First-principles data

[r2SCAN] scandium trialuminide [#221], Zr_Sc at the (111) SISF, one half-crystal displaced by 1/3[-1-12] relative to the other (remark: not checked against measurements): segregation energy at the site closest to the fault plane (negative = bound) = 0.104 eV, ΔE_seg (most favorable site near the fault, negative = segregation favored) = 0.021 eV, change in fault energy per 1% of sites, estimated for a dilute random solid solution = 1.7 mJ/m²
[harmonic transition-state theory on RPBE//rev-vdW-DF2] AlCp(N(CH3)2)2(ad) → Al(N(CH3)2)2(ad) + Cp(ad) on CoAl(110) (Al/Co-terminated): log10 of the reverse reaction rate per site in s⁻¹ at unit coverages and 300 °C = 9.1, common logarithm of the reaction probability per molecule striking the surface from the gas at 300 °C = -0.9